Calculated properties

With PBEsol on r2SCAN geometries, we obtain for vacancy-mediated migration of Pt in nickel monoaluminide (NiAl) [Pm$\bar{3}$m] (Al-site substitutional–vacancy pair, vacancy also on the Al site) (remark: the same calculation in r2SCAN missed its lab check; an upper bound) an E$_a$ for diffusion at constant c$_v$ of 1.96 eV.

Calculations on Au migration by the vacancy mechanism in HfN [Fm-3m] (on N's site, paired with a vacancy of N) with PBEsol on r2SCAN geometries (remark: the same calculation in r2SCAN missed its lab check) yield an E$_a$ for diffusion at constant c$_v$ of 3.37 eV.